Compound; Space group; Method; Result
FeIn₂Te₄; No. 8; r²SCAN; mean atomic volume 35 Å³/atom
CrRh₃O₆; No. 14; HSE; "computed smallest direct gap 2.46 eV; ρ_calc 7.59 g/cm³"
SrGe₄; No. 11; r2SCAN+rVV10; computed smallest direct gap 0.54 eV
SiP2O7; C2/c; HSE; computed VBM–CBM gap 7.4 eV